DFT results

one-shot HSE06 on r2SCAN+rVV10 orbitals and geometries gives a self-supporting (100)-cut sheet of orthorhombic HfO2 (polar space group Pmn2_1, No. 31) made up of 7 layers of cations (indices based on a 3.4 × 5.1 × 3.8 Å unit cell, bare surfaces) (remark: not checked against measurements) an energy of the crystal that it was cut from relative to the bulk monoclinic (P21/c) phase of 136.2 meV per cation.
r2SCAN on r2SCAN+rVV10 geometries predicts that a free-standing (001) film of 6 cation layers cut from tetragonal (P42/nmc) ZrO2 (indexed on a 3.6 × 3.6 × 5.2 Å cell, in-plane lattice relaxed, with areas as cut, bare) (remark: not checked against measurements) has an energy of the crystal that it was cut from relative to the bulk monoclinic (P21/c) phase of 79.8 meV per cation.